With r2SCAN, we obtain for YPdGe₂ (Immm, orthorhombic) a density ρ of 7.32 g/cc, an energy relative to competing phases of 7 meV per atom, an atomization energy per atom of 4.79 eV atom⁻¹ and a N(E_F) of 0.33 per eV per atom.
Calculations on Mg ZIF with CN at position 2 and N at 4 and 5 with PBE-D4 yield a density ρ of 0.763 g/cc and a maximum cavity diameter of 9.92 Å.
Calculations on CsIrGe (Cmcm, orthorhombic) with r2SCAN yield a density ρ of 5.86 g/cc, an energy relative to competing phases of -116 meV per atom, an atomization energy per atom of 4.23 eV atom⁻¹ and a N(E_F) of 0.30 per eV per atom.
With r2SCAN, we obtain for YNiP (I4₁md, tetragonal) a density ρ of 5.88 g/cc, an energy relative to competing phases of 7 meV per atom, an atomization energy per atom of 5.38 eV atom⁻¹ and a N(E_F) of 0.46 per eV per atom.
Calculations on Cs₅ScTh(AsO₄)₄ (P3m1, trigonal) with r2SCAN yield a density ρ of 4.49 g/cc and an atomization energy per atom of 4.81 eV atom⁻¹.
Calculations on Mo₃Al₈ (C2/m, monoclinic) with r2SCAN yield a density ρ of 5.10 g/cc, an energy relative to competing phases of -22 meV per atom, an atomization energy per atom of 4.52 eV atom⁻¹ and a N(E_F) of 0.04 per eV per atom. Measurements on Mo3Al8 (C2/m) find a density of 5.049 g/cm³ (monoclinic, phase stable above 1403 K, X-ray).
With r²SCAN+rVV10, we obtain for Cs₂SnO₂ (P2₁/c, monoclinic) a density ρ of 5.04 g/cc, an energy relative to competing phases of 21 meV per atom and an atomization energy per atom of 3.70 eV atom⁻¹.
Calculations on Li2BaSrSb2 (Pmn21) with r²SCAN+rVV10 yield a density ρ of 4.62 g/cc, an energy relative to competing phases of 12 meV per atom and an atomization energy per atom of 3.30 eV atom⁻¹.
Calculations on TbThAl₄ (F-43m, cubic) with r2SCAN yield a density ρ of 6.58 g/cc, an energy relative to competing phases of 35 meV per atom and a N(E_F) of 0.30 per eV per atom.
With r2SCAN, we obtain for C15 ZrV2 (Fd-3m) a density ρ of 6.28 g/cc, an energy relative to competing phases of 63 meV per atom, an atomization energy per atom of 4.95 eV atom⁻¹ and a N(E_F) of 1.42 per eV per atom. Experimentally, it has a density of 6.4 g/cm³.
With r2SCAN, we obtain for Nb₅Sb₄ (I4/m, tetragonal) a density ρ of 8.18 g/cc, an energy relative to competing phases of -24 meV per atom, an atomization energy per atom of 5.07 eV atom⁻¹ and a N(E_F) of 0.46 per eV per atom. As measured, Nb5Sb4 (I4/m) has a density of 8.17 g/cm³.
Calculations on LaOF (Fddd) with PBEsol yield a density ρ of 6.16 g/cc. As measured, LaOF (CaF2 type, Fm-3m) has a density of 6 g/cm³ (X-ray density from lattice constants, X-ray diffraction).